{"formula": "Sr₃Al₂O₆", "sg": "I4/mmm", "xc": "PBE0", "magnetic moment [μB per atom]": 0.00}
{"formula": "Tl₂Cu₃GaSe₄ (010) surface", "sg": "C222", "xc": "r2SCAN+rVV10", "ionization energy [eV]": 3.62}
{"formula": "TeF₄", "sg": "P2₁2₁2₁", "xc": "DFT-HSE06", "calculated least direct gap [eV]": 5.91}
{"formula": "Fe₅Ga₃", "sg": "I4/mmm", "case": "j: 0.68, double counting: fixed, bands: r2scan, kelvin: 600", "xc": "r2SCAN+DMFT at 600 K with J = 0.68 eV and a fixed double counting, paramagnetic, with an assumed rate for phonons", "paramagnet's resistivity at 600 K by DMFT [μΩ cm]": 112, "paramagnet's Seebeck coefficient at 600 K by DMFT [μV/K]": 13}